Calculated properties

Q: What does LAK on r2SCAN geometries give for an O atom (bonded to 2 Ga and 1 Zn at 1.84 to 1.95 Å) in amorphous In-Ga-Zn oxide (In:Ga:Zn = 1:1:2) (defect-free, quenched sample 7) (remark: such values missed their lab check; a learned potential made the glass)?
A: The quadrupole coupling C_Q of ¹⁷O is 4.32 MHz.

Q: What does PBEsol on r2SCAN+rVV10 geometries give for a free-standing (0001) film of 6 cation layers cut from hexagonal (P-3m1) La2O3 (indexed on a 3.9 × 3.9 × 6.1 Å cell, 2×2 cell, bare, doped with 1 Si for La and 1 N for O per 53 Å² cell, dopants in the second cation layer) (remark: not checked against measurements)?
A: The solution energy (taking up α-cristobalite and NH3 and giving off hexagonal La2O3 and H2O) is 3.020 eV per Si and the change on doping in the vacuum-level step (face near the dopants minus far face) is 0.35 eV.

Task: estimate the r2SCAN+rVV10 result for TaCl5 on a free-standing WS2 monolayer (coverage 0.72 per nm², intact).
Answer: deformation energy of the surface 0.00 eV, deformation energy of the adsorbate 0.00 eV, interaction energy of the deformed adsorbate and surface -0.45 eV, nonlocal dispersion term of the adsorption energy -0.36 eV, zero-point energy change on adsorption 0.01 eV and highest harmonic wavenumber of the adsorbate 409 cm-1

Task: estimate the r²SCAN result for interstitial beryllium diffusion in titanium monocarbide (TiC) in Fm-3m, no. 225.
Answer: Bader charge of Be (at the transition state) 1.54 e, magnetic moment of Be (at the transition state) 0 μB, relaxation volume (at the transition state) 10.8 Å³, shortest Be-C distance (at the transition state) 1.59 Å and shortest Be-Ti distance (at the transition state) 1.96 Å

Task: estimate the DD-r2SCAN result for a pair made of a substitutional germanium impurity at the silicon site and an oxygen-site vacancy in alpha-quartz silicon dioxide in P3221, no. 154 (net spin 0 μB at charge +2 and 1 μB at charge +1) (remark: one charge is never the lowest (negative U); an unsure charge correction; the carrier changes its orbital on the way; one vibration describes it poorly; from an extrapolated curve; such barriers missed their lab check, and real ones can be far lower).
Answer: classical capture barrier from the configuration-coordinate curves (electron capture at charge +2) 0.81 eV

Task: estimate the DD-r2SCAN result for a pair made of a substitutional beryllium impurity at the boron site and a boron-site vacancy in cubic boron nitride (in its lowest form at each charge) (remark: the pair may not be bound; not checked against measurements).
Answer: lowest principal value of the elastic dipole (positive if it expands the crystal) (charge -1, Fermi level at the valence band top) 8.0 eV, middle principal value of the elastic dipole (positive if it expands the crystal) (charge -1, Fermi level at the valence band top) 11.4 eV and highest principal value of the elastic dipole (positive if it expands the crystal) (charge -1, Fermi level at the valence band top) 11.9 eV

Q: What does PBEsol on HSE06 geometries give for a pair made of a substitutional silicon impurity at the hafnium site and a substitutional silicon impurity at the hafnium site in m-hafnia (charge +1, spin 1/2, about C1 symmetry, nucleus: O with 3 Hf at 2.02 to 2.17 Å, 4.8 Å from the atom with the most spin) (remark: the sign means little, as η is near 1)?
A: The quadrupole coupling eQVzz/h of ¹⁷O is -0.53 MHz.

Q: What does HISS give for an In vacancy near the interface of pseudomorphic In0.5Ga0.5As on InP(001) (0.8 Å into the InP from interface 1, at a site bonded to 2 As + 2 P) (remark: one site in one model; one charge is only metastable; the defect moves or rebonds away from this site; not converged with the cell's size; the same calculation in HSE06 missed its lab check)?
A: The transition level above valence band of In0.5Ga0.5As (+2/+1) is -0.15 eV and the transition level above valence band of In0.5Ga0.5As (+1/0) is 0.98 eV.

Task: estimate the LAK on r2SCAN geometries result for an O atom (bonded to 3 In and 2 Zn; 3.73 Å from the defect) at interstitial H (charge -1; as a hydroxyl; nearest metals Zn at 2.6 Å, In at 2.8 Å, Ga at 2.8 Å, In at 2.8 Å and Zn at 2.9 Å) in amorphous indium gallium zinc oxide with an atomic ratio of In:Ga:Zn = 3:1:2 (remark: such values missed their lab check; a learned potential made the glass; it may ionize in a larger cell; metals trap two of the electrons, and in HSE06 such forms are almost never as stable as charge +1).
Answer: quadrupole coupling C_Q of ¹⁷O 2.27 MHz

Q: What does HSE06 ΔSCF on r2SCAN+rVV10 geometries give for an O atom (bonded to C and Si; one of 3 alike) of intact adsorbed Si(OEt)4 on clean Ge(100)-p(2×2) with buckled dimers (coverage 0.78 per nm²) (remark: its lab check passed, but had no case like this)?
A: The core-level O 1s binding energy (from the vacuum level of the adsorbate-free surface, calibrated to one measured line) is 537.60 eV.

Task: estimate the DD-RSH-CAM result for a substitutional carbon impurity at the fluorine site in rhombohedral aluminium fluoride.
Answer: highest stable charge 5 e

Q: What does rev-vdW-DF2 give for the Al-terminated Al3Ti(110) slab with Sc substituted at one Al site 1.1 Å below the surface (remark: this method missed its lab check on pure metals)?
A: The substitution energy (Sc taken from solid Sc, Al returned to solid Al) is 0.41 eV and the segregation energy (from the like site 4.0 Å deep, negative if this site is favored) is -0.10 eV.

Task: estimate the r2SCAN on r2SCAN+rVV10 geometries result for a C atom (in C5H7CuO2; bonded to H and 2 C) of the adsorbed product of the step Cu(acac)2 → Cu(acac)* + acac* on adsorbate-free Ir (111) facet (coverage 0.98 per nm²) (remark: the product may have lower forms).
Answer: Bader charge of C (ground state) 0.11 e

Q: What does r2SCAN-D4/SMD//B3LYP-D4 give for NH3-assisted hydrolysis of the Si–O bond of Si(OH)2–O in the cyclic cluster Si(OH)2O(SiH2O)4 modelling SiO2, in aqueous solution (3 further explicit waters, etchant at 1 mol/L, associative path) (remark: this method missed its lab check)?
A: The Gibbs energy barrier at 25 °C (largest rise from the reactants or any minimum reached first) is 55.9 kJ/mol and the log10 of the Eyring rate per bond in s⁻¹ (25 °C, 1 mol/L of etchant) is 3.0.

Task: estimate the PBEsol ΔSCF on r2SCAN+rVV10 geometries result for a C atom (bonded to H, 2 C and Mg, and to Mo of the surface; one of 2 alike) of intact adsorbed MgCp2 on adsorbate-free Mo (110) facet (coverage 0.89 per nm²) (remark: not checked against measurements; partly dissociated, with a bond stretched by over 18%).
Answer: core-level C 1s binding-energy shift (relative to C bonded to H, 2 C and Mg in gaseous MgCp2, after adding the adsorbate-free surface's work function) -0.92 eV

Q: What does PBEsol on r2SCAN geometries give for W_Ni substitutional defect in amorphous Ni55W45 (mean over sites) (remark: the same calculation in r2SCAN missed its lab check; a learned potential made the glass; only 1 site gave a value; sites were chosen for an easy hop of the host's atom)?
A: The activation energy of the vacancy hop relative to Ni's own (barrier difference less binding) is -0.19 eV.

Task: estimate the binary-encounter-Bethe (BEB) theory on G0W0 levels//ωB97X-D3(BJ) result for gaseous SF3Br (name: bromotrifluorosulfur) (remark: not checked against measurements).
Answer: total electron-impact ionization cross section at 12 eV 0.0212 Å², total electron-impact ionization cross section at 15 eV 0.725 Å², total electron-impact ionization cross section at 20 eV 2.47 Å², total electron-impact ionization cross section at 30 eV 5.60 Å², total electron-impact ionization cross section at 50 eV 8.71 Å² and total electron-impact ionization cross section at 70 eV 9.79 Å²

Task: estimate the LAK on r2SCAN geometries result for an O atom (bonded to 1 Ga and 2 Zn; 2.75 Å from the defect) at interstitial H (charge -1; as H on metal; nearest metals Ga at 1.7 Å, Zn at 1.7 Å, Ga at 2.6 Å, Zn at 2.9 Å and Zn at 3.3 Å) in Ga-Zn-O in the amorphous phase (Ga:Zn at. ratio 1:2) (remark: such values missed their lab check; a learned potential made the glass; usually not the lowest form at this charge).
Answer: quadrupole coupling C_Q of ¹⁷O 5.54 MHz

Q: What does r2SCAN+rVV10 give for Sr:HfO2 in the antipolar Pbca phase with 6.25% cation-site substitution and compensating vacancies on 3.12% of the O sublattice, dopants filling adjacent polar-phase (001) cation planes in turn (stress-free, Hf30Sr2O62 cell)?
A: The effective coordination number of Sr is 6.3, the mean bond length of Sr is 2.447 Å, the effective coordination number of Hf is 6.6, the mean bond length of Hf is 2.127 Å, the effective coordination number of O is 3.3 and the mean bond length of O is 2.129 Å.

Q: What does r²SCAN give for zinc diffusion by exchange with a vacancy in hafnium diboride (HfB2) in P6/mmm, no. 191 (on Hf's site, paired with a vacancy of Hf)?
A: The Bader charge of Zn (in the lowest state) is 0.67 e, the magnetic moment of Zn (in the lowest state) is 0 μB, the relaxation volume (in the lowest state) is -2.5 Å³ and the shortest Zn-B distance (in the lowest state) is 2.14 Å.

Task: estimate the optB88-vdW//rev-vdW-DF2 result for AlClI2* → AlI2* + Cl* on the Al-terminated Ni2Al3(10-11) surface (remark: this method puts whole depositions too far uphill).
Answer: reaction energy (each species adsorbed separately) 0.08 eV

Q: What does LAK on r2SCAN geometries give for heavily silicon-doped BAs (F-43m, 1.1×10²¹ dopant atoms/cm³ on 3.12% of the boron sites) (periodic array of neutral dopants, at the undoped r2SCAN lattice, no spin-orbit coupling) (remark: not checked against measurements)?
A: The shift of the valence band edge on doping (aligned at the host's cores) is -0.048 eV, the spectral weight kept by the valence band edge is 99 %, the share of the valence band edge on Si is 1.2 %, the shift of the conduction band edge on doping (aligned at the host's cores) is -0.120 eV, the spectral weight kept by the conduction band edge is 99 % and the share of the conduction band edge on Si is 4.4 %.

Q: What does r2SCAN on HSE06 geometries give for N on O's site next to interstitial F in monoclinic ZrO2 in P21/c (charge -1, spin 1/2, on the O site with 3 Zr at a mean 2.09 Å, about C1 symmetry, nucleus: Zr with 7 O at 2.05 to 2.29 Å, 4.4 Å from the atom with the most spin) (remark: this charge is never the stable one; the isotropic part lacks core polarization; in a test radical the isotropic part was over 25% off the all-electron value)?
A: The axial ⁹¹Zr hyperfine coupling b (A∥ = a + 2b) is -1.32 MHz.

Q: What does HSE06-D3(BJ)//r2SCAN+rVV10 give for the ligand transfer F* + AlCl(CH3)2 → CH3* + AlFCl(CH3), which hands CH3 to the added Ga atom (originally bonded to 6 F) on GaF3(01-12) plus one GaF3 unit (2.01 nm² cell) (remark: not checked against measurements)?
A: The energy of the most strongly bound state found (relative to the separated reactants) is -3.77 eV and the reaction energy (from the most strongly bound state found to the separated products) is 2.29 eV.

Task: estimate the LAK with a full core hole on r2SCAN geometries result for an O atom (of a hydroxyl; neighbours Zn at 2.05 Å (which has 4 O), In at 2.18 Å (6 O), In at 2.22 Å (5 O); H at 1.020 Å; 1.02 Å from the defect) at interstitial H (charge +1; as a hydroxyl; nearest metals Zn at 2.2 Å, In at 2.5 Å, Zn at 2.5 Å, In at 2.5 Å and In at 2.6 Å) in amorphous indium gallium zinc oxide with an atomic ratio of In:Ga:Zn = 5:1:6 (1 eV broadening, energy scale calibrated to ZnO's measured peak) (remark: such values missed their lab check; a learned potential made the glass).
Answer: onset of the O K-edge absorption (where the cross-section reaches 0.25 Mb) 533.21 eV, centroid of the O K-edge absorption (over 528 to 548 eV) 539.71 eV, peak energy of the O K-edge absorption (1st of 2 peaks) 534.5 eV and peak energy of the O K-edge absorption (2nd of 2 peaks) 539.5 eV

Task: estimate the RPBE//rev-vdW-DF2 result for the Si3H8* → SiH3SiHSiH3* + H* step on IrSi(011) with Si termination, axes b < a < c, and 8.9 Cl per nm² preadsorbed (1.57 nm² cell) (remark: it binds differently on the clean surface; the clean surface's value is doubtful).
Answer: energy of the transition state less that on the clean surface, both relative to the gas 1.83 eV

Task: estimate the PBEsol on r2SCAN geometries result for a substitutional yttrium impurity at the ruthenium site in RuTi in Pm-3m, no. 221 (remark: not checked against measurements; may not be converged with the cell's size).
Answer: solution energy (against bulk Y and bulk Ru) 4.20 eV

Task: estimate the r²SCAN result for an O atom (bonded to 2 Ga and 1 Zn; 3.70 Å from the defect) at interstitial H (charge +1; as a hydroxyl; nearest metals Ga at 2.4 Å, Zn at 2.5 Å, Zn at 2.5 Å, Ga at 2.6 Å and Ga at 2.8 Å) in Ga-Zn-O in the amorphous phase (Ga:Zn at. ratio 5:1) (remark: such values missed their lab check; a learned potential made the glass).
Answer: quadrupole coupling C_Q of ¹⁷O 5.17 MHz and field-gradient asymmetry η 0.54

Q: What does r2SCAN on HSE06 geometries give for a pair made of a substitutional phosphorus impurity at the silicon site and a substitutional yttrium impurity at the hafnium site in hafnium orthosilicate (HfSiO4) in I41/amd, no. 141 (charge -1, spin 1/2, about C1 symmetry, nucleus: O with 1 P at 1.58 Å, 1 Hf at 2.24 Å and 1 Y at 2.32 Å, 1.58 Å from the atom with the most spin) (remark: this charge is never the stable one; in a test radical the isotropic part was over 25% off the all-electron value)?
A: The isotropic ¹⁷O hyperfine coupling a is -9.19 MHz and the axial ¹⁷O hyperfine coupling b (A∥ = a + 2b) is -3.18 MHz.

Task: estimate the rev-vdW-DF2 result for H2 adsorbed on silicon-terminated PtSi(011) (lattice axes b < a < c) with a precoverage of 15.8 Si per nm² (1.58 nm² cell) (remark: this method missed its lab check on clean surfaces; an adsorbed state may be short-lived; the search may have missed a lower arrangement of the layer).
Answer: change in adsorption energy from the clean surface (positive if weaker) -0.02 eV

Q: What does DD-RSH-CAM give for a substitutional barium impurity at the lead site in tetragonal PTO in P4mm, no. 99?
A: The distance from the Ba atom to its nearest neighbour, O (charge 0) is 2.72 Å and the displacement of the Ba atom from the lattice site (charge 0) is 0.35 Å.

Q: What does RPBE//r2SCAN+rVV10 give for the ligand transfer F* + AlCl(CH3)2 → CH3* + AlFCl(CH3), which hands CH3 to a top Si atom (originally bonded to 3 N and 1 F) on (0001) surface of β-Si3N4 covered with 6.0 F/nm² and 6.0 NH/nm² (1.50 nm² cell) (remark: not checked against measurements)?
A: The adsorption energy before reaction (negative if bound) is 0.07 eV, the reaction energy (from the separated reactants to the separated products) is -0.12 eV, the reaction energy (from the separated reactants to the adsorbed products, before desorption) is 0.15 eV and the desorption energy of the gaseous product is -0.28 eV.